DFT results

formula & system & theory & remark & result \\
\hline
amorphous oxide of Ga and Zn in the atomic ratio 2:1 & O vacancy (charge +1; the missing O was bonded to 2 Ga and 1 Zn; nearest metals Ga at 1.7 Å, Zn at 2.3 Å, Ga at 3.1 Å, Ga at 3.3 Å and Ga at 3.4 Å) & HSE06 & not checked against measurements; a learned potential made the glass; it may ionize in a larger cell & E(q) − [E(q+1) + E(q−1)]/2 (positive means charge state q is never stable) 1.01 eV \\
amorphous oxide of In and Ga in the atomic ratio 1:5 & O vacancy holding one H (charge 0; as H on metal; the missing O was bonded to 1 In and 2 Ga; nearest metals Ga at 1.8 Å, Ga at 2.2 Å, In at 2.2 Å, Ga at 2.9 Å and Ga at 3.3 Å) & HSE06 & not checked against measurements; a learned potential made the glass; it may ionize in a larger cell & E(q) − [E(q+1) + E(q−1)]/2 (positive means charge state q is never stable) 1.86 eV \\
amorphous oxide of Ga and Zn in the atomic ratio 1:2 & O vacancy holding one H (charge 0; as H on metal; the missing O was bonded to 2 Ga and 1 Zn; nearest metals Zn at 1.7 Å, Ga at 2.1 Å, Ga at 2.1 Å, Ga at 3.4 Å and Zn at 3.4 Å) & HSE06 & not checked against measurements; a learned potential made the glass; it may ionize in a larger cell & E(q) − [E(q+1) + E(q−1)]/2 (positive means charge state q is never stable) 0.41 eV \\
amorphous oxide of In and Ga in the atomic ratio 2:1 & O vacancy holding one H (charge 0; as H on metal; the missing O was bonded to 2 In and 2 Ga; nearest metals In at 1.8 Å, Ga at 2.1 Å, In at 2.5 Å, Ga at 2.9 Å and In at 3.0 Å) & HSE06 & not checked against measurements; a learned potential made the glass; a separate and much higher structure than the next lower charge's; it may ionize in a larger cell & E(q) − [E(q+1) + E(q−1)]/2 (positive means charge state q is never stable) 2.88 eV \\
In-Ga-Zn oxide (amorphous, 5:1:6 metal atomic ratio) & interstitial H (charge 0; as H on metal; nearest metals Zn at 1.7 Å, Zn at 1.7 Å, In at 3.0 Å, Ga at 3.3 Å and Zn at 3.7 Å) & HSE06 & not checked against measurements; a learned potential made the glass; the structure isn't a minimum in HSE06 & energy gained per defect on disproportionation into the two neighbouring charge states, positive if this form is never stable, hydride only at -1 2.15 eV \\
In-Ga-Zn oxide (amorphous, 1:1:2 metal atomic ratio) & interstitial H (charge 0; as H on metal; nearest metals Zn at 1.7 Å, In at 2.2 Å, Zn at 2.4 Å, Zn at 2.6 Å and Zn at 3.2 Å) & HSE06 & not checked against measurements; a learned potential made the glass; the structure isn't a minimum in HSE06 & energy gained per defect on disproportionation into the two neighbouring charge states, positive if this form is never stable, hydride only at -1 2.25 eV \\
In-Ga-Zn oxide (amorphous, 4:2:3 metal atomic ratio) & O vacancy holding one H (charge 0; as H on metal; the missing O was bonded to 2 In and 2 Zn; nearest metals In at 1.9 Å, Zn at 2.2 Å, In at 2.3 Å, Zn at 2.3 Å and In at 3.3 Å) & HSE06 & not checked against measurements; a learned potential made the glass & E(q) − [E(q+1) + E(q−1)]/2 (positive means charge state q is never stable) 0.77 eV \\
In-Ga-Zn oxide (amorphous, 1:3:6 metal atomic ratio) & interstitial H (charge 0; as H on metal; nearest metals Zn at 1.8 Å, Zn at 2.4 Å, Ga at 2.7 Å, Ga at 2.8 Å and In at 3.3 Å) & HSE06 & not checked against measurements; a learned potential made the glass; the structure isn't a minimum in HSE06 & energy gained per defect on disproportionation into the two neighbouring charge states, positive if this form is never stable, hydride only at -1 2.26 eV \\
In-Ga-Zn oxide (amorphous, 1:2:1 metal atomic ratio) & interstitial H (charge 0; as unbonded H; nearest metals Zn at 2.3 Å, Ga at 2.5 Å, Zn at 2.7 Å, Ga at 2.7 Å and In at 2.7 Å) & HSE06 & not checked against measurements; a learned potential made the glass & energy gained per defect on disproportionation into the two neighbouring charge states, positive if this form is never stable, hydride only at -1 1.72 eV \\
amorphous InGaZnO4 of low density (4.75 g/cm³) & interstitial H (charge 0; as H on metal; nearest metals In at 2.3 Å, In at 2.5 Å, In at 2.6 Å, Ga at 2.7 Å and In at 2.8 Å) & HSE06 & not checked against measurements; a learned potential made the glass; the structure isn't a minimum in HSE06 & energy gained per defect on disproportionation into the two neighbouring charge states, positive if this form is never stable, hydride only at -1 2.30 eV \\
amorphous oxide of In and Ga in the atomic ratio 1:1 & O vacancy with one H 3.4 Å away (charge 0; as H on metal; the missing O was bonded to 3 In and 1 Ga; the metals nearest to the vacant site are In at 1.6 Å, Ga at 2.2 Å, In at 2.3 Å, In at 3.3 Å and Ga at 3.6 Å) & HSE06 & not checked against measurements; a learned potential made the glass & E(q) − [E(q+1) + E(q−1)]/2 (positive means charge state q is never stable) 0.79 eV \\
amorphous Ga2O3 (a-Ga2O3) & O vacancy holding one H (charge 0; as H on metal; the missing O was bonded to 3 Ga; nearest metals Ga at 1.9 Å, Ga at 2.1 Å, Ga at 2.3 Å, Ga at 3.1 Å and Ga at 3.1 Å) & HSE06 & not checked against measurements; a learned potential made the glass & E(q) − [E(q+1) + E(q−1)]/2 (positive means charge state q is never stable) 0.62 eV \\